AgInSe2 (R-3m): calculated and measured properties

Lattice constant c: lab: 19.884 Å (α-NaFeO2 type, 300 K, metastable high-pressure phase at 1 bar) | calculated: PBEsol 19.33 Å; r2SCAN 19.89 Å
Lattice constant a: lab: 3.947 Å (α-NaFeO2 type, 300 K, metastable high-pressure phase at 1 bar) | calculated: PBEsol 3.94 Å; r2SCAN 3.965 Å